Relaxed structures from a DFT study of these cases:
- dicarbonyl(methylcyclopentadienyl)(nitrosyl)molybdenum adsorbed on a full inhibitor layer of (dimethylamino)trimethylsilane (bound by SiMe3(NMe2) + H* → SiC3H9* + C2H7N; 2.8 per nm²) on amorphous SiO2 with 4.1 OH per nm²
- the reaction Mo(MeCp)(CO)2(NO) → Mo(MeCp)(CO)(NO)* + CO (Mo(MeCp)(CO)2(NO) = dicarbonyl(methylcyclopentadienyl)(nitrosyl)molybdenum) at a full inhibitor layer of (dimethylamino)trimethylsilane (bound by SiMe3(NMe2) + H* → SiC3H9* + C2H7N; 2.8 per nm²) on amorphous SiO2 with 4.1 OH per nm²
- the reaction O-H* + Mo(MeCp)(CO)2(NO) → O-Mo(CO)2(NO)* + MeCpH (Mo(MeCp)(CO)2(NO) = dicarbonyl(methylcyclopentadienyl)(nitrosyl)molybdenum) at a full inhibitor layer of (dimethylamino)trimethylsilane (bound by SiMe3(NMe2) + H* → SiC3H9* + C2H7N; 2.8 per nm²) on amorphous SiO2 with 4.1 OH per nm²
- the reaction O-[C3H9Si]* + Mo(MeCp)(CO)2(NO) → O-Mo(CO)2(NO)* + [C3H9Si]MeCp (Mo(MeCp)(CO)2(NO) = dicarbonyl(methylcyclopentadienyl)(nitrosyl)molybdenum) at a full inhibitor layer of (dimethylamino)trimethylsilane (bound by SiMe3(NMe2) + H* → SiC3H9* + C2H7N; 2.8 per nm²) on amorphous SiO2 with 4.1 OH per nm²
- dicarbonyl(methylcyclopentadienyl)(nitrosyl)molybdenum adsorbed on a full inhibitor layer of (dimethylamino)trimethylsilane (bound by SiMe3(NMe2) + H* → SiC3H9* + C2H7N; 2.8 per nm²), less one molecule per cell, on amorphous SiO2 with 4.1 OH per nm²
- the reaction O-H* + Mo(MeCp)(CO)2(NO) → O-Mo(CO)2(NO)* + MeCpH (Mo(MeCp)(CO)2(NO) = dicarbonyl(methylcyclopentadienyl)(nitrosyl)molybdenum) at a full inhibitor layer of (dimethylamino)trimethylsilane (bound by SiMe3(NMe2) + H* → SiC3H9* + C2H7N; 2.8 per nm²), less one molecule per cell, on amorphous SiO2 with 4.1 OH per nm²
- the reaction Mo(MeCp)(CO)2(NO) → Mo(MeCp)(CO)(NO)* + CO (Mo(MeCp)(CO)2(NO) = dicarbonyl(methylcyclopentadienyl)(nitrosyl)molybdenum) at a full inhibitor layer of (dimethylamino)trimethylsilane (bound by SiMe3(NMe2) + H* → SiC3H9* + C2H7N; 2.8 per nm²), less one molecule per cell, on amorphous SiO2 with 4.1 OH per nm²
- the reaction O-[C3H9Si]* + Mo(MeCp)(CO)2(NO) → O-Mo(CO)2(NO)* + [C3H9Si]MeCp (Mo(MeCp)(CO)2(NO) = dicarbonyl(methylcyclopentadienyl)(nitrosyl)molybdenum) at a full inhibitor layer of (dimethylamino)trimethylsilane (bound by SiMe3(NMe2) + H* → SiC3H9* + C2H7N; 2.8 per nm²), less one molecule per cell, on amorphous SiO2 with 4.1 OH per nm²

They can include metastable forms and reference structures, such as a clean host or a free molecule. Learned potentials proposed many of the starting structures, and made any amorphous part.

A slab (C17H43MoNO63Si32), relaxed in r2SCAN+rVV10 with the first 34 atoms held:
157
Lattice="12.0481 0 0 -0.1842 12.0409 0 0 0 30" pbc="T T F"
H 6.495 8.504 6
H 1.397 2.37 6.221
H 5.891 4.253 6.189
H 11.44 11.547 6.236
O 0.269 11.591 6.618
O 0.771 2.226 6.933
O 8.161 3.645 7.092
H 10.633 4.226 7.212
Si 6.606 3.958 7.436
Si 6.571 8.685 7.449
Si 0.771 0.764 7.654
O 7.192 10.182 7.744
H 2.94 4.14 7.884
Si 9.444 3.98 8.027
O 5.941 2.668 8.148
O 7.549 7.546 8.092
O 5.076 8.57 8.086
O 2.237 0.405 8.21
O 6.488 5.182 8.481
O 9.145 0.083 8.704
O 11.695 0.874 8.784
O 9.067 5.368 8.81
O 3.884 10.753 8.875
O 9.703 2.679 8.951
Si 7.654 6.183 8.968
Si 7.948 10.878 9.001
Si 3.326 0.06 9.346
Si 10.2 1.178 9.301
Si 4.285 9.267 9.312
O 8.806 9.659 9.647
O 2.968 8.441 9.835
O 6.863 11.426 10.101
O 5.329 9.28 10.562
O 2.308 11.819 10.685
Si 3.013 4.3 9.326
O 3.051 5.896 9.448
O 4.473 1.158 9.66
Si 5.356 2.512 9.656
O 4.369 3.733 9.994
O 1.788 3.615 10.14
O 7.312 6.442 10.526
Si 2.861 7.018 10.562
O 6.544 2.631 10.756
O 10.358 1.104 10.907
O 1.402 6.764 11.233
Si 9.227 9.476 11.205
O 10.713 10.008 11.492
O 11.726 3.307 11.569
O 4.128 7.04 11.588
O 9.041 3.185 11.742
Si 1.297 3.333 11.66
O 9.021 7.962 11.703
Si 7.125 11.469 11.721
Si 10.452 2.38 11.916
Si 4.971 8.406 11.919
Si 7.602 2.457 11.962
Si 7.675 7.091 11.954
Si 2.019 0.291 12.14
O 7.909 0.876 12.07
O 8.223 10.369 12.083
O 1.921 1.921 12.189
O 6.409 7.969 12.514
O 0.391 11.716 12.474
O 1.74 4.59 12.623
Si 1.21 6.135 12.721
O 3.984 9.284 12.847
O 5.947 11.197 12.803
Si 11.358 10.591 12.86
O 7.996 5.998 13.093
O 2.868 11.718 13.23
O 10.696 1.861 13.416
O 7.073 2.872 13.433
O 11.777 6.12 13.383
O 0.007 9.279 13.525
O 1.967 7.275 13.619
O 10.251 11.306 13.819
Si 3.393 10.339 13.916
Si 1.157 8.491 14.347
Si 5.962 11.314 14.449
Si 10.212 0.745 14.485
H 4.26 3.307 14.453
H 5.147 4.833 14.481
H 0.482 3.192 14.73
Si 8.4 6.206 14.658
O 6.111 0.846 14.807
Si 7.266 1.967 14.782
O 9.789 7.055 14.765
O 2.206 9.633 14.771
O 8.689 1.192 14.858
Si 11.293 6.496 14.906
H 1.711 1.957 15.038
O 4.546 10.72 14.964
C 4.56 4.143 15.092
H 6.356 7.111 15.161
O 7.161 10.557 15.189
O 8.767 4.778 15.338
H 3.651 4.668 15.399
C 1.056 2.696 15.512
O 7.267 7.022 15.459
O 0.299 7.657 15.505
O 4.369 7.324 15.633
H 8.061 4.198 15.693
O 11.092 0.759 15.821
O 11.39 5.263 15.926
O 6.995 2.951 16.043
H 1.682 3.444 15.992
H 10.552 4.772 15.971
N 3.347 7.285 16.248
H 9.399 8.722 16.348
H 10.027 10.378 16.394
Si 5.492 3.545 16.587
Si 12 1.827 16.726
H 4.373 1.342 16.768
Si 7.596 10.36 16.798
C 9.32 9.683 16.854
H 9.94 3.199 17.093
H 8.534 0.641 17.348
H 6.495 5.694 17.324
Mo 1.881 7.447 17.268
H 6.361 8.243 17.277
H 1.73 0.247 17.424
C 4.549 2.189 17.435
H 5.345 9.665 17.516
H 0.245 10.007 17.476
H 6.792 0.471 17.588
H 2.912 10.293 17.589
H 3.578 2.586 17.741
C 10.788 2.863 17.696
C 1.772 5.56 17.708
C 6.353 9.265 17.65
C 7.568 12.002 17.687
C 5.894 4.906 17.782
C 0.975 0.852 17.929
H 9.618 9.549 17.899
H 11.274 3.733 18.137
H 4.964 5.365 18.133
C 0.922 9.434 18.092
O 1.775 4.491 18.172
C 9.297 6.356 18.223
C 2.321 9.592 18.159
H 5.056 1.828 18.332
H 0.364 0.193 18.549
H 10.374 2.255 18.506
H 1.5 1.541 18.597
H 6.43 4.517 18.651
H 6.565 9.245 18.724
H 7.727 11.817 18.754
C 0.549 8.366 18.97
C 2.83 8.593 19.043
H 11.593 8.023 19.169
O 9.366 5.975 19.281
H 3.869 8.438 19.293
C 1.735 7.848 19.57
H 0.999 6.082 20.539
H 2.753 6.266 20.596
C 1.807 6.807 20.636
H 1.725 7.273 21.621

A slab (C16H43MoNO62Si32), relaxed in r2SCAN+rVV10 with the first 34 atoms held:
155
Lattice="12.0481 0 0 -0.1842 12.0409 0 0 0 30" pbc="T T F"
H 6.495 8.504 6
H 1.397 2.37 6.221
H 5.891 4.253 6.189
H 11.44 11.547 6.236
O 0.269 11.591 6.618
O 0.771 2.226 6.933
O 8.161 3.645 7.092
H 10.633 4.226 7.212
Si 6.606 3.958 7.436
Si 6.571 8.685 7.449
Si 0.771 0.764 7.654
O 7.192 10.182 7.744
H 2.94 4.14 7.884
Si 9.444 3.98 8.027
O 5.941 2.668 8.148
O 7.549 7.546 8.092
O 5.076 8.57 8.086
O 2.237 0.405 8.21
O 6.488 5.182 8.481
O 9.145 0.083 8.704
O 11.695 0.874 8.784
O 9.067 5.368 8.81
O 3.884 10.753 8.875
O 9.703 2.679 8.951
Si 7.654 6.183 8.968
Si 7.948 10.878 9.001
Si 3.326 0.06 9.346
Si 10.2 1.178 9.301
Si 4.285 9.267 9.312
O 8.806 9.659 9.647
O 2.968 8.441 9.835
O 6.863 11.426 10.101
O 5.329 9.28 10.562
O 2.308 11.819 10.685
Si 3.013 4.3 9.326
O 3.047 5.896 9.451
O 4.473 1.159 9.661
Si 5.356 2.513 9.656
O 4.369 3.734 9.994
O 1.788 3.614 10.139
O 7.315 6.439 10.528
Si 2.858 7.019 10.564
O 6.545 2.634 10.755
O 10.36 1.104 10.907
O 1.399 6.763 11.237
Si 9.229 9.477 11.205
O 10.716 10.008 11.49
O 11.728 3.309 11.571
O 4.126 7.041 11.59
O 9.044 3.186 11.741
Si 1.298 3.334 11.661
O 9.022 7.963 11.704
Si 7.127 11.47 11.721
Si 10.454 2.38 11.916
Si 4.971 8.407 11.919
Si 7.605 2.459 11.96
Si 7.676 7.092 11.956
Si 2.021 0.292 12.14
O 7.91 0.878 12.067
O 8.227 10.373 12.082
O 1.922 1.921 12.188
O 6.41 7.971 12.511
O 0.395 11.714 12.476
O 1.746 4.59 12.623
Si 1.213 6.133 12.727
O 3.986 9.288 12.845
O 5.951 11.199 12.804
Si 11.36 10.59 12.858
O 7.997 6.006 13.103
O 2.874 11.724 13.228
O 10.7 1.858 13.414
O 7.077 2.877 13.431
O 11.786 6.108 13.404
O 0.009 9.276 13.522
O 1.972 7.277 13.618
O 10.253 11.302 13.818
Si 3.397 10.345 13.914
Si 1.163 8.495 14.344
Si 5.966 11.318 14.449
Si 10.213 0.742 14.484
H 4.248 3.287 14.463
H 5.135 4.813 14.478
H 0.448 3.22 14.735
Si 8.4 6.233 14.665
O 6.115 0.85 14.806
Si 7.27 1.971 14.779
O 9.797 7.071 14.77
O 2.208 9.641 14.767
O 8.691 1.195 14.854
Si 11.298 6.505 14.92
H 1.683 1.98 14.998
O 4.551 10.724 14.963
C 4.551 4.125 15.096
H 6.356 7.125 15.209
O 7.165 10.562 15.192
H 3.644 4.652 15.405
O 8.758 4.817 15.372
C 1.037 2.71 15.497
O 7.286 7.081 15.459
O 0.313 7.663 15.508
O 4.388 7.329 15.598
H 8.054 4.221 15.704
O 11.092 0.753 15.82
O 7 2.958 16.039
H 1.673 3.449 15.978
H 10.54 4.806 16.02
O 11.379 5.293 15.967
N 3.374 7.297 16.229
H 9.972 10.118 16.251
Si 5.495 3.54 16.589
H 9.254 8.541 16.594
Si 12.004 1.824 16.718
H 4.408 1.322 16.784
Si 7.58 10.358 16.805
C 9.265 9.587 16.894
H 9.941 3.176 17.104
H 6.172 8.344 17.25
H 8.66 0.59 17.346
H 6.479 5.705 17.314
Mo 1.912 7.442 17.256
H 1.743 0.241 17.377
C 4.581 2.171 17.449
H 6.905 0.542 17.549
H 0.227 9.971 17.485
H 5.3 9.843 17.58
H 2.885 10.305 17.619
C 10.796 2.849 17.702
C 1.835 5.552 17.681
C 6.27 9.348 17.66
C 7.642 12.01 17.675
H 3.608 2.553 17.769
C 5.885 4.913 17.773
C 0.999 0.843 17.9
H 9.632 9.654 17.923
H 11.273 3.727 18.14
O 1.863 4.479 18.138
H 4.95 5.363 18.122
C 0.91 9.402 18.099
C 2.304 9.586 18.177
H 5.107 1.819 18.338
H 0.396 0.178 18.522
H 10.393 2.237 18.514
H 1.534 1.525 18.565
H 6.427 4.536 18.645
H 6.516 9.263 18.723
H 7.765 11.827 18.747
C 0.551 8.315 18.96
H 11.6 7.945 19.138
C 2.827 8.586 19.05
H 3.867 8.449 19.307
C 1.743 7.814 19.562
H 1.045 6.018 20.506
H 2.792 6.25 20.581
C 1.832 6.764 20.617
H 1.729 7.217 21.606

A slab (C9H36O60Si32), relaxed in r2SCAN+rVV10 with the first 34 atoms held:
137
Lattice="12.0481 0 0 -0.1842 12.0409 0 0 0 27.5" pbc="T T F"
H 6.495 8.504 6
H 1.397 2.37 6.221
H 5.891 4.253 6.189
H 11.44 11.547 6.235
O 0.269 11.591 6.618
O 0.771 2.226 6.933
O 8.161 3.645 7.092
H 10.633 4.226 7.212
Si 6.606 3.958 7.436
Si 6.571 8.685 7.449
Si 0.771 0.764 7.654
O 7.192 10.182 7.743
H 2.94 4.14 7.884
Si 9.444 3.98 8.027
O 5.941 2.668 8.148
O 7.549 7.546 8.092
O 5.076 8.57 8.086
O 2.237 0.405 8.21
O 6.488 5.182 8.481
O 9.145 0.083 8.704
O 11.695 0.874 8.784
O 9.067 5.368 8.81
O 3.884 10.753 8.875
O 9.703 2.679 8.951
Si 7.654 6.183 8.968
Si 7.948 10.878 9
Si 3.326 0.06 9.347
Si 10.2 1.178 9.301
Si 4.285 9.267 9.312
O 8.806 9.659 9.647
O 2.968 8.441 9.835
O 6.863 11.426 10.101
O 5.329 9.28 10.562
O 2.308 11.819 10.685
Si 3.022 4.303 9.332
O 3.038 5.897 9.466
O 4.474 1.161 9.663
Si 5.365 2.512 9.66
O 4.386 3.74 9.994
O 1.808 3.615 10.16
O 7.309 6.461 10.519
Si 2.861 7.025 10.581
O 6.561 2.626 10.765
O 10.331 1.069 10.903
Si 9.208 9.475 11.212
O 1.417 6.783 11.28
O 10.692 10.017 11.475
O 11.752 3.24 11.565
O 4.137 7.043 11.593
Si 1.323 3.324 11.68
O 9.019 7.961 11.725
Si 7.109 11.469 11.713
O 9.073 3.16 11.806
Si 10.484 2.316 11.921
Si 4.975 8.411 11.928
Si 7.605 2.439 11.985
Si 7.669 7.092 11.959
Si 1.998 0.297 12.133
O 7.918 0.864 12.088
O 8.189 10.357 12.087
O 1.991 1.934 12.218
O 0.299 11.858 12.355
O 6.414 7.974 12.521
O 1.703 4.587 12.656
O 5.874 11.247 12.733
Si 1.181 6.14 12.758
Si 11.383 10.646 12.796
O 3.986 9.264 12.879
O 7.971 5.945 13.04
O 2.734 11.625 13.26
O 10.704 1.83 13.431
O 11.721 6.143 13.356
O 0.223 9.419 13.365
O 7.098 2.877 13.459
H 9.426 3.858 13.619
O 1.932 7.229 13.718
O 10.269 11.285 13.804
Si 3.359 10.295 13.961
Si 1.132 8.517 14.36
Si 5.936 11.335 14.379
Si 10.21 0.709 14.5
H 4.19 3.287 14.535
O 9.427 4.273 14.491
Si 8.618 5.696 14.502
O 6.132 0.851 14.784
Si 7.284 1.978 14.826
H 5.044 4.818 14.774
O 9.706 6.858 14.839
O 8.701 1.182 14.902
Si 11.292 6.541 14.906
O 2.274 9.524 14.895
O 4.535 10.763 14.946
O 7.164 10.524 14.997
H 0.751 3.095 15.054
C 4.454 4.047 15.276
O 0.082 7.852 15.399
H 1.922 1.881 15.563
H 3.523 4.51 15.614
O 7.527 5.651 15.682
H 9.646 9.078 15.73
O 11.11 0.708 15.817
H 11.197 4.555 15.842
C 1.168 2.585 15.926
H 7.37 4.738 15.974
O 11.678 5.38 15.962
O 6.945 2.916 16.101
H 6.616 7.753 16.291
H 1.673 3.342 16.529
C 9.35 9.651 16.607
Si 7.54 10.043 16.558
H 9.962 10.554 16.644
H 4.386 1.038 16.712
Si 5.402 3.32 16.702
Si 11.913 1.676 16.894
H 9.981 3.245 16.94
H 5.407 8.877 16.931
C 6.461 8.59 16.973
C 4.543 1.842 17.432
H 7.881 0.319 17.465
H 9.587 9.049 17.488
C 10.649 2.798 17.683
H 6.076 5.512 17.693
C 7.15 11.449 17.72
H 6.083 11.678 17.718
H 1.164 11.907 17.681
H 3.562 2.162 17.797
H 6.671 8.23 17.984
C 5.699 4.556 18.058
C 0.636 0.549 18.152
H 5.094 1.445 18.287
H 11.107 3.606 18.257
H 10.015 2.219 18.36
H 4.76 4.747 18.584
H 7.424 11.172 18.742
H 11.74 11.987 18.656
H 6.41 4.162 18.79
H 1.173 1.114 18.918

A slab (C17H43MoNO63Si32), relaxed in r2SCAN+rVV10 with the first 34 atoms held:
157
Lattice="12.0481 0 0 -0.1842 12.0409 0 0 0 30" pbc="T T F"
H 6.495 8.504 6
H 1.397 2.37 6.221
H 5.891 4.253 6.189
H 11.44 11.547 6.235
O 0.269 11.591 6.618
O 0.771 2.226 6.933
O 8.161 3.645 7.092
H 10.633 4.226 7.212
Si 6.606 3.958 7.436
Si 6.571 8.685 7.449
Si 0.771 0.764 7.654
O 7.192 10.182 7.744
H 2.94 4.14 7.884
Si 9.444 3.98 8.027
O 5.941 2.668 8.148
O 7.549 7.546 8.092
O 5.076 8.57 8.086
O 2.237 0.405 8.21
O 6.488 5.182 8.481
O 9.145 0.083 8.704
O 11.695 0.874 8.784
O 9.067 5.368 8.81
O 3.884 10.753 8.875
O 9.703 2.679 8.951
Si 7.654 6.183 8.968
Si 7.948 10.878 9.001
Si 3.326 0.06 9.346
Si 10.2 1.178 9.301
Si 4.285 9.267 9.312
O 8.806 9.659 9.647
O 2.968 8.441 9.835
O 6.863 11.426 10.101
O 5.329 9.28 10.562
O 2.308 11.819 10.685
Si 3.031 4.307 9.328
O 3.069 5.899 9.485
O 4.48 1.155 9.663
Si 5.373 2.505 9.67
O 4.383 3.728 9.998
O 1.79 3.635 10.125
O 7.27 6.466 10.507
Si 2.855 7.031 10.584
O 6.544 2.612 10.811
O 10.316 1.071 10.903
O 1.393 6.81 11.249
Si 9.198 9.435 11.205
O 10.686 9.962 11.437
O 11.713 3.27 11.504
Si 1.28 3.352 11.636
O 4.103 7.073 11.632
O 8.997 7.921 11.716
Si 7.111 11.433 11.733
Si 10.489 2.309 11.93
O 9.055 3.13 11.858
Si 4.954 8.438 11.939
Si 7.593 2.392 12.031
Si 7.628 7.081 11.951
Si 1.934 0.335 12.083
O 7.927 0.824 12.079
O 8.189 10.314 12.093
O 1.948 1.963 12.174
O 0.239 11.883 12.197
O 6.394 7.989 12.52
O 1.666 4.613 12.609
Si 1.141 6.158 12.717
Si 11.386 10.658 12.712
O 5.938 11.203 12.836
O 3.972 9.33 12.874
O 7.876 5.906 13.016
O 11.674 6.184 13.295
O 0.273 9.459 13.278
O 2.594 11.651 13.253
O 10.808 1.852 13.429
O 7.106 2.752 13.538
H 9.409 3.848 13.537
O 1.898 7.225 13.701
O 10.328 11.324 13.735
Si 3.276 10.348 13.928
Si 1.1 8.528 14.304
O 9.435 4.265 14.41
Si 10.41 0.72 14.544
Si 8.574 5.653 14.453
Si 5.899 11.233 14.491
H 0.352 2.986 14.723
Si 11.213 6.586 14.832
O 9.625 6.854 14.753
O 8.867 1.124 14.91
Si 7.441 1.87 14.897
H 5.677 7.244 14.888
O 2.239 9.52 14.88
O 4.367 10.942 14.925
O 6.341 0.697 14.98
H 1.881 2.225 15.107
H 4.264 3.074 15.153
H 1.709 3.973 15.275
H 5.031 4.656 15.321
O 0.007 7.901 15.326
O 6.773 10.127 15.265
C 1.197 3.022 15.41
H 4.212 8.075 15.442
O 9.534 9.383 15.435
H 11.077 4.624 15.747
O 7.521 5.547 15.663
C 5.2 7.725 15.742
O 11.344 0.704 15.821
H 2.07 0.012 15.946
C 4.582 3.83 15.876
H 7.446 4.617 15.941
O 11.573 5.437 15.909
N 10.093 10.128 16.124
O 7.202 2.824 16.184
H 3.687 4.213 16.37
H 5.056 6.949 16.5
Si 6.247 9.076 16.48
H 10.228 2.938 16.648
H 8.352 7.736 16.807
C 1.52 11.99 16.96
Si 5.804 3.123 17.083
H 4.729 0.878 17.19
Si 0.638 2.795 17.176
Mo 10.975 11.157 17.294
C 7.685 8.352 17.404
H 1.625 9.843 17.379
H 4.344 10.447 17.379
C 10.85 2.981 17.544
C 1.365 10.844 17.691
C 1.409 1.139 17.808
C 5.251 9.989 17.77
C 5.208 1.562 17.892
H 1.249 5.069 17.908
H 8.265 9.133 17.898
H 2.407 1.56 18.041
H 6.687 5.27 17.988
C 9.253 11.721 18.015
H 10.66 3.926 18.059
H 10.491 2.172 18.184
H 7.266 7.72 18.194
H 2.579 3.965 18.281
C 1.491 4.068 18.273
H 5.846 10.763 18.259
H 6.044 1.035 18.356
C 6.295 4.34 18.401
O 8.425 0.021 18.451
H 4.962 9.269 18.542
C 10.853 9.566 18.48
H 4.497 1.802 18.689
H 5.426 4.586 19.018
C 0.849 11.215 19.002
C 0.901 0.536 19.078
H 7.056 3.911 19.057
O 10.75 8.603 19.103
H 1.148 4.008 19.309
H 0.68 10.529 19.819
H 11.772 2.038 20.074
C 0.504 1.305 20.288
H 1.36 1.866 20.676
H 0.149 0.64 21.075

A slab (C8H27MoNO63Si31), relaxed in r2SCAN+rVV10 with the first 34 atoms held:
131
Lattice="12.0481 0 0 -0.1842 12.0409 0 0 0 30" pbc="T T F"
H 6.495 8.504 6
H 1.397 2.37 6.221
H 5.891 4.253 6.189
H 11.44 11.547 6.235
O 0.269 11.591 6.618
O 0.771 2.226 6.933
O 8.161 3.645 7.092
H 10.633 4.226 7.212
Si 6.606 3.958 7.436
Si 6.571 8.685 7.449
Si 0.771 0.764 7.654
O 7.192 10.182 7.744
H 2.94 4.14 7.884
Si 9.444 3.98 8.027
O 5.941 2.668 8.148
O 7.549 7.546 8.092
O 5.076 8.57 8.086
O 2.237 0.405 8.21
O 6.488 5.182 8.481
O 9.145 0.083 8.704
O 11.695 0.874 8.784
O 9.067 5.368 8.81
O 3.884 10.753 8.875
O 9.703 2.679 8.951
Si 7.654 6.183 8.968
Si 7.948 10.878 9.001
Si 3.326 0.06 9.346
Si 10.2 1.178 9.301
Si 4.285 9.267 9.312
O 8.806 9.659 9.647
O 2.968 8.441 9.835
O 6.863 11.426 10.101
O 5.329 9.28 10.562
O 2.308 11.819 10.685
Si 3.025 4.302 9.329
O 3.049 5.897 9.454
O 4.473 1.16 9.662
Si 5.363 2.511 9.657
O 4.387 3.739 9.995
O 1.811 3.613 10.155
O 7.312 6.461 10.519
Si 2.864 7.02 10.57
O 6.568 2.625 10.747
O 10.329 1.074 10.906
Si 9.206 9.479 11.214
O 1.412 6.773 11.252
O 11.749 3.244 11.544
O 10.685 10.027 11.494
O 4.137 7.038 11.587
Si 1.319 3.321 11.673
O 9.021 7.965 11.723
Si 7.105 11.47 11.714
O 9.064 3.16 11.817
Si 10.483 2.326 11.921
Si 4.975 8.405 11.925
Si 7.594 2.439 11.978
Si 7.674 7.091 11.959
Si 2 0.292 12.135
O 7.912 0.865 12.083
O 8.184 10.357 12.09
O 1.984 1.929 12.214
O 0.305 11.846 12.364
O 6.414 7.969 12.519
O 1.697 4.587 12.645
Si 1.168 6.137 12.729
O 5.873 11.246 12.738
Si 11.364 10.662 12.818
O 3.983 9.253 12.878
O 7.99 5.95 13.037
O 11.703 6.146 13.314
O 2.737 11.613 13.26
O 10.723 1.862 13.437
O 7.044 2.881 13.433
O 0.159 9.427 13.439
H 9.373 3.833 13.624
O 1.912 7.237 13.684
O 10.262 11.338 13.817
Si 3.354 10.279 13.963
Si 1.11 8.497 14.369
Si 5.928 11.337 14.383
Si 10.194 0.772 14.518
O 9.37 4.237 14.501
Si 8.597 5.677 14.512
H 4.091 2.975 14.619
O 6.112 0.85 14.793
Si 7.242 2.004 14.812
H 4.661 4.639 14.804
O 8.667 1.225 14.864
Si 11.307 6.468 14.89
O 9.72 6.8 14.88
O 2.257 9.511 14.89
O 4.535 10.741 14.948
O 7.166 10.534 15.004
C 4.244 3.783 15.34
O 0.093 7.778 15.412
H 3.261 4.075 15.72
H 11.236 4.43 15.697
O 7.469 5.674 15.657
H 9.655 8.848 15.841
O 11.028 0.791 15.881
O 11.723 5.246 15.861
H 7.276 4.771 15.959
O 6.892 2.949 16.076
H 9.991 10.53 16.11
H 6.695 7.787 16.355
C 9.427 9.675 16.512
Si 7.605 10.083 16.548
Si 5.351 3.258 16.74
H 4.542 0.911 16.943
C 6.586 8.621 17.049
H 5.529 8.9 17.088
H 8.061 0.358 17.444
Mo 11.472 11.791 17.438
H 5.798 5.587 17.526
H 9.778 9.403 17.51
C 4.682 1.764 17.609
C 7.309 11.503 17.71
H 6.251 11.77 17.721
H 3.708 2.029 18.027
C 5.595 4.618 17.982
H 6.874 8.263 18.041
N 0.474 10.442 18.027
C 0.781 1.015 18.324
O 1.177 9.549 18.293
H 5.319 1.463 18.443
H 4.685 4.715 18.581
H 6.414 4.384 18.667
H 7.581 11.222 18.731
O 1.443 1.765 18.891
C 10.534 11.662 19.138
O 9.972 11.604 20.14
